Calculated properties

r2SCAN predicts that the gold gallium silicide Au₃GaSi (Cmcm) has a width of the photon-energy range with hyperbolic dispersion of 0.00 eV and an average imaginary part of the interband relative permittivity (800–2500 nm) of 23. r2SCAN gives the barium iridium palladium germanide BaIrPdGe₂ (I4̄m2) a width of the photon-energy range with hyperbolic dispersion of 0.00 eV and an average imaginary part of the interband relative permittivity (800–2500 nm) of 24. r2SCAN gives the La-Y-Al compound LaY₂Al (Immm) a width of the photon-energy range with hyperbolic dispersion of 0.00 eV and an average imaginary part of the interband relative permittivity (800–2500 nm) of 32. r2SCAN gives the La-Cu-Zn compound La₃Cu₄Zn₇ (C2/m) a width of the photon-energy range with hyperbolic dispersion of 0.00 eV and an average imaginary part of the interband relative permittivity (800–2500 nm) of 52. r2SCAN predicts that IrPdIn2 (P4/mmm) has a width of the photon-energy range with hyperbolic dispersion of 0.00 eV and an average imaginary part of the interband relative permittivity (800–2500 nm) of 14. r2SCAN gives La2CuS4 (P21/m) a width of the photon-energy range with hyperbolic dispersion of 1.23 eV and an average imaginary part of the interband relative permittivity (800–2500 nm) of 0.38. r2SCAN gives the Sr-Pt-Ga compound SrPt₂Ga₂ (P4/nmm) a width of the photon-energy range with hyperbolic dispersion of 0.00 eV and an average imaginary part of the interband relative permittivity (800–2500 nm) of 44. r2SCAN predicts that the Sc-Pt-Ag compound Sc₂PtAg (P4/mmm) has a width of the photon-energy range with hyperbolic dispersion of 0.00 eV and an average imaginary part of the interband relative permittivity (800–2500 nm) of 18. r2SCAN gives Rb2Mg5Tl3 (I4/mmm) a width of the photon-energy range with hyperbolic dispersion of 0.05 eV and an average imaginary part of the interband relative permittivity (800–2500 nm) of 19. r2SCAN gives the Ca-Pd-Cu-Ag compound Ca₂Pd₅Cu₂Ag (P4/mbm) a width of the photon-energy range with hyperbolic dispersion of 0.00 eV and an average imaginary part of the interband relative permittivity (800–2500 nm) of 27. r2SCAN gives LaNi4Sb2 (P42/mnm) a width of the photon-energy range with hyperbolic dispersion of 0.00 eV and an average imaginary part of the interband relative permittivity (800–2500 nm) of 32. r2SCAN gives the palladium aluminum silicide Pd₄AlSi (Pnma) a width of the photon-energy range with hyperbolic dispersion of 0.00 eV and an average imaginary part of the interband relative permittivity (800–2500 nm) of 27. r2SCAN predicts that the Y-Pd-Ga compound YPdGa₅ (P4/mmm) has a width of the photon-energy range with hyperbolic dispersion of 0.00 eV and an average imaginary part of the interband relative permittivity (800–2500 nm) of 30. r2SCAN+rVV10 predicts that the strontium antimonide SrSb₅ (C2/m) has a width of the photon-energy range with hyperbolic dispersion of 0.00 eV and an average imaginary part of the interband relative permittivity (800–2500 nm) of 54. r2SCAN predicts that Sr2Pd4GeBi3 (P-4m2) has a width of the photon-energy range with hyperbolic dispersion of 0.00 eV and an average imaginary part of the interband relative permittivity (800–2500 nm) of 33. r2SCAN predicts that the Sr-Mg-Pd-Ga compound SrMgPd₂Ga₄ (R3̄m) has a width of the photon-energy range with hyperbolic dispersion of 0.00 eV and an average imaginary part of the interband relative permittivity (800–2500 nm) of 24. r2SCAN predicts that the Yb-Rh-In compound YbRhIn₅ (P4/mmm) has a width of the photon-energy range with hyperbolic dispersion of 0.00 eV and an average imaginary part of the interband relative permittivity (800–2500 nm) of 38. r2SCAN gives Mo2Ni5Pt2 (C2/m) a width of the photon-energy range with hyperbolic dispersion of 0.00 eV and an average imaginary part of the interband relative permittivity (800–2500 nm) of 68. r2SCAN predicts that Sc2Mg2Hf (I4/mmm) has a width of the photon-energy range with hyperbolic dispersion of 0.00 eV and an average imaginary part of the interband relative permittivity (800–2500 nm) of 41. r2SCAN gives the Lu-Ni-Ga compound LuNiGa (Pnma) a width of the photon-energy range with hyperbolic dispersion of 0.00 eV and an average imaginary part of the interband relative permittivity (800–2500 nm) of 40. r2SCAN predicts that the La-Mg-Au-Zn compound LaMg₂Au₄Zn (R3̄m) has a width of the photon-energy range with hyperbolic dispersion of 0.00 eV and an average imaginary part of the interband relative permittivity (800–2500 nm) of 39. r2SCAN predicts that the Ag-Zn-Ga compound Ag₃Zn₇Ga (P3m1) has a width of the photon-energy range with hyperbolic dispersion of 0.00 eV and an average imaginary part of the interband relative permittivity (800–2500 nm) of 71. r2SCAN+rVV10 predicts that the In-Ga-Bi compound InGaBi (I4mm) has a width of the photon-energy range with hyperbolic dispersion of 0.00 eV and an average imaginary part of the interband relative permittivity (800–2500 nm) of 59. r2SCAN gives Ti3Mn3GeSi2 (P-62m) a width of the photon-energy range with hyperbolic dispersion of 0.00 eV and an average imaginary part of the interband relative permittivity (800–2500 nm) of 29. r2SCAN gives the Sr-Pd-Au compound SrPdAu₂ (R3̄m) a width of the photon-energy range with hyperbolic dispersion of 0.00 eV and an average imaginary part of the interband relative permittivity (800–2500 nm) of 37. r2SCAN predicts that La2Ni3Zn2 (C2/m) has a width of the photon-energy range with hyperbolic dispersion of 0.00 eV and an average imaginary part of the interband relative permittivity (800–2500 nm) of 42. r2SCAN gives the gold scandium nitride AuSc₃N₂ (P6₃/mmc) a width of the photon-energy range with hyperbolic dispersion of 0.00 eV and an average imaginary part of the interband relative permittivity (800–2500 nm) of 24. r2SCAN gives the La-Pd compound La₃Pd (Pnma) a width of the photon-energy range with hyperbolic dispersion of 0.00 eV and an average imaginary part of the interband relative permittivity (800–2500 nm) of 55. r2SCAN gives the La-Pd-Al compound LaPd₃Al₂ (P6/mmm) a width of the photon-energy range with hyperbolic dispersion of 0.00 eV and an average imaginary part of the interband relative permittivity (800–2500 nm) of 28. r2SCAN gives the Ca-Zn-Al compound Ca₃Zn₃Al (C2/m) a width of the photon-energy range with hyperbolic dispersion of 0.00 eV and an average imaginary part of the interband relative permittivity (800–2500 nm) of 42. r2SCAN predicts that the Ba-Pt-Zn compound BaPt₂Zn₃ (C2/m) has a width of the photon-energy range with hyperbolic dispersion of 0.00 eV and an average imaginary part of the interband relative permittivity (800–2500 nm) of 43. r2SCAN predicts that the zirconium platinum nitride Zr₃PtN (Cmcm) has a width of the photon-energy range with hyperbolic dispersion of 0.00 eV and an average imaginary part of the interband relative permittivity (800–2500 nm) of 34.